Simulation summary

At the r²SCAN+rVV10//rev-vdW-DF2 level, the elementary step SiH2Cl2* + * → SiHCl2* + H* on Mo(321) (remark: not checked against measurements) shows a reaction energy relative to isolated adsorbed species, without coadsorbate interactions of -3.07 eV. According to RPBE//rev-vdW-DF2, the reaction Rh(acac)* + O* → Rh(CH3C(O)CHC(CH2)O)* + OH* on Rh(211) (acac: acetylacetonate) (remark: this method puts whole depositions too far uphill) has a reaction energy relative to isolated adsorbed species, without coadsorbate interactions of -0.43 eV. According to optB88-vdW//rev-vdW-DF2, decomposition of adsorbed CCCCC to adsorbed CCC and adsorbed C2 on the Ir(111) surface (remark: not checked against measurements) has a reaction energy relative to isolated adsorbed species, without coadsorbate interactions of 0.57 eV. At the HSE06-D3(BJ)//r²SCAN+rVV10 level, the etch step (*Si)SiH(OH)2 → *SiH + Si(OH)2(g) (Si(OH)2 leaving) on Si(111) with every top Si atom bearing a single H (1.15 nm² cell) (remark: r2SCAN+rVV10 missed its lab check on desorption) shows a reaction energy including product desorption of 1.86 eV and an E_des of the gaseous product of 0.30 eV.